{"compound": "Ar–Mo pair (neutral atoms, isolated)", "system": "lowest electronic state found, classical scattering by the repulsive part of the potential, Ar striking Mo at rest, by laboratory energy", "method": "scalar-relativistic r2SCAN", "remark": "not checked against measurements", "nuclear stopping cross section (at 142 eV) [eV Å²]": 241, "nuclear stopping cross section (at 425 eV) [eV Å²]": 433, "nuclear stopping cross section (at 1416 eV) [eV Å²]": 740, "nuclear stopping cross section (at 4249 eV) [eV Å²]": 1070}
{"compound": "vacuum-separated HfO2 (111) slab containing 3 cation layers and constructed from the monoclinic structure (space group P21/c)", "system": "in-plane lattice relaxed, with areas as cut, bare", "method": "r2SCAN+rVV10", "remark": "not checked against measurements", "spacing between cation layers 1 and 2 (counted from the surface, mean of both faces) [Å]": 2.852}
{"compound": "1.3×10²¹ cm⁻³ Sb-doped SiC (polytype 4H, P63mc, C-site dopant fraction 2.78%)", "system": "periodic array of neutral dopants, site beside 4 Si (hexagonal), at the undoped r2SCAN lattice, site symmetry 3m, no spin-orbit coupling", "method": "TASK on r2SCAN geometries", "remark": "not checked against measurements; another form is close in energy, and other methods may prefer it", "Fermi level above the conduction band edge [eV]": 0.326}
{"compound": "GaEt3 adsorbed on Si(100)-(2×1), with one H on each dimer atom", "system": "coverage 0.85 per nm², intact", "method": "r2SCAN+rVV10", "remark": "not checked against measurements", "adsorption energy (negative if bound) [eV]": -0.62}